First-principles data

With RPA+ on HSE06's orbitals, we obtain for interstitial Br (Brᵢ) diffusion in wurtzite aluminum nitride (1- charge state) (remark: r2SCAN's barrier changed by +0.30 eV from the smaller supercell to the larger, so it may not be converged in the cell's size; r2SCAN's value in the smaller cell, where this and the later corrections are taken, differs from the larger cell's by 0.31 eV; this method missed its lab check) an Em in the (0 0 1) plane of 1.37 eV.
With r2SCAN, we obtain for a Sc₃SbSe₂(131) slab (C2/c, #15) (terminated by Sc₃SbSe₂ over Sc₃SbSe₂) a specific surface energy of 0.47 J/m2.